Computed values

A C atom (bonded to H, O and 2 C; one of 4 alike) of intact adsorbed Ti(OiPr)4 on bare Pnma-NiSi(010) (shortest cell edge along b) (surface concentration Γ = 0.44 nm⁻²) was studied in r²SCAN ΔSCF on r²SCAN+rVV10 geometries (remark: not checked against measurements; the thin slab distorts; the surface is metastable, as it has a lower form; partly dissociated, with a bond stretched by over 18%), where its core-level C 1s binding-energy shift (relative to C bonded to H, O and 2 C in gaseous Ti(OiPr)4, after adding the adsorbate-free surface's work function) equals -0.33 eV, its initial-state part of the C 1s shift (relative to C bonded to H, O and 2 C in gaseous Ti(OiPr)4, after adding the adsorbate-free surface's work function) equals 1.65 eV and its final-state (screening) part of the C 1s shift (relative to C bonded to H, O and 2 C in gaseous Ti(OiPr)4, after adding the adsorbate-free surface's work function) equals -1.98 eV.
A C atom (in CF2; bonded to 2 F, and to C and Si of the surface) of reacted CF2 (turned into C2H3F2 (with CH3 from the slab, on Si)) on Si(111) slab with every first-layer Si terminated by a single CH3 (surface concentration Γ = 0.87 nm⁻²) was studied in PBEsol ΔSCF on r²SCAN+rVV10 geometries (remark: not checked against measurements; other products may be lower), where its core-level C 1s binding-energy shift (relative to C bonded to 2 F in gaseous CF2) equals -5.66 eV.
Within r²SCAN ΔSCF on r²SCAN+rVV10 geometries, a C atom (in C7H12HfNO; bonded to 3 H and N; one of 2 alike) of the adsorbed product of the step O-Hf(C5H5)(NMe2)2* + H2O → O-Hf(C5H5)(NMe2)(OH)* + HNMe2 (earlier: HfCp(NMe2)3 binds at O-H and loses NMe2 as HNMe2) on a-HfO2 (6.7 OH/nm²) (surface concentration Γ = 0.84 nm⁻²) (remark: not checked against measurements; one small patch, and a learned potential made the glass; the product may have lower forms) is found to have a core-level C 1s binding-energy shift (relative to C bonded to 3 H and N in gaseous HfCp(NMe2)3) of -0.69 eV, an initial-state part of the C 1s shift (relative to C bonded to 3 H and N in gaseous HfCp(NMe2)3) of -0.07 eV and a final-state (screening) part of the C 1s shift (relative to C bonded to 3 H and N in gaseous HfCp(NMe2)3) of -0.62 eV.
Within HSE06 ΔSCF on r²SCAN+rVV10 geometries, a C atom (bonded to 3 H and Ga; C-Ga 2.01 Å; one of 2 alike) of intact adsorbed GaMe3 on bare GaAs(110) (coverage 0.74 per nm²) (remark: not checked against measurements; at best metastable, as a reacted form is lower) is found to have a core-level C 1s binding-energy shift (relative to C bonded to 3 H and Ga in gaseous GaMe3) of -1.48 eV.
A C atom (in C8H11O2Si; bonded to 3 H and O; one of 2 alike) of the adsorbed product of the step O-H* + SiPh(OMe)3 → O-SiPh(OMe)2* + MeOH on a-SiO2 (4.1 OH/nm²) (surface concentration Γ = 0.69 nm⁻²) was studied in PBEsol ΔSCF on r²SCAN+rVV10 geometries (remark: not checked against measurements; one small patch, and a learned potential made the glass; the surface is metastable, as it has a lower form; the product may have lower forms), where its core-level C 1s binding-energy shift (relative to C bonded to 3 H and O in gaseous SiPh(OMe)3) equals 0.24 eV.
Al_C–As_C in cubic diamond (carbon) (charge +2, atom: C with 3 C at 1.52 to 1.55 Å and 1 As at 1.83 Å, 1.8 Å from the defect) was studied in HSE06 ΔSCF on r²SCAN geometries (remark: such values missed their lab check; one k-point can split like atoms by about 0.3 eV), where its core-level C 1s binding-energy shift (relative to the perfect crystal) equals 0.99 eV.
A C atom (bonded to 3 H and Si; one of 2 alike) of intact adsorbed SiMe2Cl2 on bare Ir(111) (coverage 0.98 per nm²) was studied in RPBE ΔSCF on r²SCAN+rVV10 geometries (remark: not checked against measurements; at best metastable, as a reacted form is lower), where its core-level C 1s binding-energy shift (relative to C bonded to 3 H and Si in gaseous SiMe2Cl2, after adding the adsorbate-free surface's work function) equals -1.14 eV.
Within r²SCAN ΔSCF on r²SCAN+rVV10 geometries, a C atom (in C6H18HfN3; bonded to 3 H and N; one of 6 alike) of the adsorbed product of the step O-H* + Hf(NMe2)4 → O-Hf(NMe2)3* + HNMe2 on hydroxylated m-ZrO2(001) at a bridging OH coverage of 7.5 nm⁻² (surface concentration Γ = 0.93 nm⁻²) (remark: not checked against measurements; the product may have lower forms) is found to have a core-level C 1s binding-energy shift (relative to C bonded to 3 H and N in gaseous Hf(NMe2)4, a mean over 8 such atoms) of -0.59 eV, an initial-state part of the C 1s shift (relative to C bonded to 3 H and N in gaseous Hf(NMe2)4, a mean over 8 such atoms) of 0.35 eV and a final-state (screening) part of the C 1s shift (relative to C bonded to 3 H and N in gaseous Hf(NMe2)4, a mean over 8 such atoms) of -0.94 eV.
Within HSE06 ΔSCF on r²SCAN+rVV10 geometries, a C atom (in C4H10Ga; bonded to 2 H, C and Ga; one of 2 alike) of reacted GaEt3 (split into C4H10Ga (on Ge) and C2H5 (on Ge)) on bare Ge(100), with buckled dimers (p(2×2)) (coverage 0.78 per nm²) (remark: not checked against measurements; other products may be lower) is found to have a core-level C 1s binding-energy shift (relative to C bonded to 2 H, C and Ga in gaseous GaEt3) of -1.40 eV.
Within HSE06 ΔSCF on r²SCAN+rVV10 geometries, a C atom (bonded to 2 F and C, and to Si of the surface) of intact adsorbed hexafluorobutadiene on adsorbate-free (100) surface of Si0.5Ge0.5 with p(2×2)-ordered tilted dimers (surface concentration Γ = 0.82 nm⁻²) (remark: not checked against measurements; one random arrangement of the alloy) is found to have a core-level C 1s binding-energy shift (relative to C bonded to 2 F and C in gaseous C4F6) of -2.61 eV.
Within HSE06 ΔSCF on r²SCAN geometries, W_i in 4H-carborundum (4H polytype, charge +4, atom: C with 1 W at 1.87 Å and 3 Si at 1.89 to 2.06 Å, 1.9 Å from the defect) (remark: such values missed their lab check) is found to have a core-level C 1s binding-energy shift (relative to the same site in the perfect crystal) of 2.93 eV and a core-level C 1s binding-energy shift (relative to the mean over C's sites in the perfect crystal) of 2.90 eV.
A C atom (in C3H7O; bonded to H, O and 2 C) of reacted iPrOH (split into C3H7O (on Ti) and H (on Ti)) on bare Ti(0001) (coverage 0.84 per nm²) was studied in r²SCAN ΔSCF on r²SCAN+rVV10 geometries (remark: not checked against measurements; other products may be lower), where its core-level C 1s binding-energy shift (relative to C bonded to H, O and 2 C in gaseous iPrOH, after adding the adsorbate-free surface's work function) equals -0.91 eV, its initial-state part of the C 1s shift (relative to C bonded to H, O and 2 C in gaseous iPrOH, after adding the adsorbate-free surface's work function) equals 1.71 eV and its final-state (screening) part of the C 1s shift (relative to C bonded to H, O and 2 C in gaseous iPrOH, after adding the adsorbate-free surface's work function) equals -2.62 eV.